DFT results

Formula, Space group, System, Theory, Remark, Result
IrRu2, I4/mmm, -, DFT (PBEsol), -, "density of states within about 0.2 eV of the Fermi level 0.938 states/eV per atom; mean Fermi velocity 5.853 10⁵ m/s; Drude plasma energy (mean over directions) 9.273 eV; Drude plasma energy (in the basal plane) 9.575 eV; Drude plasma energy (along c) 8.636 eV; resistivity times mean free path, ρλ (mean over directions) 4.412 10⁻¹⁶ Ω m²"
CuRh3, I4/mmm, -, DFT-LDA, -, density of states within about 0.2 eV of the Fermi level 1.132 states/eV per atom; mean Fermi velocity 3.247 10⁵ m/s
MoIr5, Cmmm, at 4 GPa, HSE12s, -, density of states within about 0.2 eV of the Fermi level 0.480 states/eV per atom
TiCu3Al2, P4/mmm, -, DFT (PBEsol), -, density of states within about 0.2 eV of the Fermi level 0.415 states/eV per atom; spin polarisation near the Fermi level -2.53 %; largest spin moment on one atom 0.570 μB
Rb2SrIn, P4/mmm, on the lattice of Ba2SrIn, r2SCAN meta-GGA, doubtful, density of states within about 0.2 eV of the Fermi level 1.036 states/eV per atom; mean Fermi velocity 2.633 10⁵ m/s
Ba2Sc2P2C, I4/mmm, on the lattice of Ba2Sc2P2O, DFT-LDA, -, density of states within about 0.2 eV of the Fermi level 0.287 states/eV per atom
NbW2Mo5, I4/mmm, -, MS-PBEl, -, density of states within about 0.2 eV of the Fermi level 0.523 states/eV per atom
rock-salt indium(II) selenide, Fm-3m, "+2.25% biaxial strain in the (001) plane, other dimensions held", TPSS, -, "density of states within about 0.2 eV of the Fermi level 0.520 states/eV per atom; mean Fermi velocity 7.891 10⁵ m/s; energy relative to the unstrained cell 8.398 meV/atom; mean in-plane stress, positive in tension 2.207 GPa"
PdAuZn, Cm, -, AM05, -, density of states within about 0.2 eV of the Fermi level 0.226 states/eV per atom
Ca2Pb3Bi2O2, P-4m2, -, DFT (PBEsol), -, density of states within about 0.2 eV of the Fermi level 0.081 states/eV per atom; shear modulus (Hill average) 19.31 GPa; Young's modulus (Hill average) 51.71 GPa; elastic constant C11 91.96 GPa; elastic constant C12 53.99 GPa; elastic constant C13 38.44 GPa
Ir5Al4Ge, P4/mmm, -2% uniaxial strain along [110], v2-sregTM, -, density of states within about 0.2 eV of the Fermi level 0.286 states/eV per atom
TaMoZn4, F-43m, -, AM05, -, density of states within about 0.2 eV of the Fermi level 0.434 states/eV per atom
La2AlSi2, Immm, on the lattice of Y2AlSi2, r2SCAN meta-GGA, -, density of states within about 0.2 eV of the Fermi level 0.765 states/eV per atom
CdZnPb2As4, I-4, -, AM05, -, density of states within about 0.2 eV of the Fermi level 0.078 states/eV per atom
Ga3AlN3As, P3m1, +3.6% shear strain between [1-100] and [11-20], HSE06 hybrid DFT, -, density of states within about 0.2 eV of the Fermi level 0.052 states/eV per atom; shear stress 3.026 GPa
Nb4B2SnTe, P-6m2, +2.4% uniaxial strain along [11-20], MS-PBEl, -, "density of states within about 0.2 eV of the Fermi level 0.376 states/eV per atom; energy relative to the unstrained cell 4.616 meV/atom; uniaxial stress, positive in tension 4.202 GPa"